Formula, Space group, Case, Theory, Result
PbLu5Y6O18, P1, -, DFT (r2SCAN), calculated VBM–CBM gap 1.5 eV
Bi2In13Se21, R-3, -, DFT (r2SCAN), bulk modulus B 16 GPa
Na8Ta9N18, P-31m, (0001) surface, DFT (r2SCAN), E_surf 0.7 J m⁻²
NaCaAlTeO6, P312, -, hybrid DFT (HSE06), calculated VBM–CBM gap 5.3 eV